{"formula": "OH-terminated α-cristobalite SiO₂(101) with 4.9 single Si-OH groups per nm²", "case": "band of the symmetric Si-H stretch of SiH2 bonded to Cl and O (one mode per cell) at the reacting site after the step O-SiMe3* + SiH2Cl2 → O-SiH2Cl* + SiMe3Cl (earlier: SiMe3(NMe2) binds at O-H and loses NMe2 as HNMe2), lateral cell size 1.6 nm²", "xc": "r2SCAN+rVV10", "remark": "the product may have lower forms", "average length of the bonds undergoing the stretching vibration [Å]": 1.472, "axial component of the bond's Cartesian interatomic force constant [eV/Å²]": 17.6}